DFT results

crystal; symmetry; case; functional; result; lab value
Al2NP; R-3m; (11-20) surface, 7.8 Å film; DFT-PBEsol; "mean nearest-neighbour (NN) spacing 2.085 Å; distance between the top and bottom atomic planes of the slab 6.797 Å; shortest nearest-neighbor distance 1.932 Å"; -
BaSnF₆; R3̄, rhombohedral; (112̄0) surface plane, 3.8 Å film; DFT-PBE; ionisation energy 9.02 eV; -
Sc4AlGaN6; C2/m; -; PET-OMat-S (machine-learned potential); formation energy per atom -1.46 eV atom⁻¹; -
Ta₂O₅; Pmmn, orthorhombic; (010) surface plane, 6.6 Å film; PBE0@PBE; CBM depth below vacuum 2.83 eV; Ta2O5 (phase not stated): electron affinity 3.3 eV
LiSbTe₂; P3̄m1, trigonal; -; DFT-PBEsol; "unit-cell parameter a 4.265 Å; unit-cell parameter c 6.969 Å; density ρ 5.807 g/cm^3; mean nearest-neighbour (NN) spacing 2.992 Å; shortest nearest-neighbor distance 2.967 Å"; -
BaCuO2; Cmcm; (001) surface, 4.0 Å film; DFT-r2SCAN; "mean nearest-neighbour (NN) spacing 2.016 Å; distance between the top and bottom atomic planes of the slab 2.397 Å; shortest nearest-neighbor distance 1.811 Å"; -
Hf₃ZrC₃N; R3m, rhombohedral; point defect B_C (site 3 of 3), 1 in 12; DFT-PBEsol; substitutional energy 1.16 eV; -
Zr2TiN3; I4/mmm; (001) surface, 20.3 Å film; DFT-PBEsol; work function Φ 2.32 eV; -